Si(111) slab with every first-layer Si terminated by a single OH, Cl atom (no bond to the surface; accepting 3 H bonds from O) of reacted ZrCl4 (split into Cl3Zr (on O) and Cl (with no bond to the surface)), coverage 0.87 per nm²; PBEsol ΔSCF on r2SCAN+rVV10 geometries (remark: its lab check passed, but had no case like this; an idealized termination; other products may be lower); core-level Cl 2p3/2 binding energy (from the vacuum level of the adsorbate-free surface, calibrated to one measured line) 202.17 eV
hydroxylated m-ZrO₂(1̄11) at a bridging OH coverage of 4.5 nm⁻², Cl atom (bonded to Ti; one of 2 alike) of intact adsorbed TiCl4, coverage 0.75 per nm²; PBEsol ΔSCF on r2SCAN+rVV10 geometries (remark: its lab check passed, but had no case like this; a bond of the surface opens); core-level Cl 2p3/2 binding energy (from the vacuum level of the adsorbate-free surface, calibrated to one measured line) 202.90 eV
(100)-oriented Si₀.₅Ge₀.₅ in the 2×1 dimer reconstruction with one chemisorbed Cl at every dimer atom, surface Cl atom (bonded to Ga of the adsorbate; 0.7 Å below the adsorbate-free surface's top heavy atom) beside reacted GaMe3 (split into C2H6ClGa (with Cl from the slab, on Cl) and CH3 (on Ge)), coverage 0.82 per nm²; r2SCAN ΔSCF on r2SCAN+rVV10 geometries (remark: its lab check passed, but had no case like this; one random arrangement of the alloy; other products may be lower); core-level Cl 2p3/2 binding energy (from the vacuum level of the adsorbate-free surface, calibrated to one measured line) 203.81 eV
clean m-HfO₂(001), Cl atom (bonded to Ti, and to Hf of the surface) of intact adsorbed TiCl4, coverage 0.95 per nm²; PBEsol ΔSCF on r2SCAN+rVV10 geometries (remark: its lab check passed, but had no case like this; the surface is metastable, as it has a lower form; at best metastable, as a reacted form is lower); core-level Cl 2p3/2 binding energy (from the vacuum level of the adsorbate-free surface, calibrated to one measured line) 204.90 eV
clean (100) surface of germanium with p(2×2) ordering of buckled dimers, Cl atom (bonded to Ta, and to Ge of the surface) of intact adsorbed TaCl5, coverage 0.78 per nm²; r2SCAN ΔSCF on r2SCAN+rVV10 geometries (remark: its lab check passed, but had no case like this); core-level Cl 2p3/2 binding energy (from the vacuum level of the adsorbate-free surface, calibrated to one measured line) 203.66 eV
pristine (010) facet of Pnma NiSi (smallest lattice constant b), Cl atom (in Cl4W; bonded to W, and to Si of the surface) of reacted WCl5 (split into Cl4W (on Ni and Si) and Cl (on Si)), coverage 0.89 per nm²; RPBE ΔSCF on r2SCAN+rVV10 geometries (remark: its lab check passed, but had no case like this; the thin slab distorts; the surface is metastable, as it has a lower form; other products may be lower); core-level Cl 2p3/2 binding energy (from the Fermi level, calibrated to one measured line) 199.12 eV